DFT results

ordered Mg0.125Zn0.875Te in Pm
functional: PBE
remark: doubtful: it includes the strain energy of another functional's geometry
E_form: -0.49 eV atom⁻¹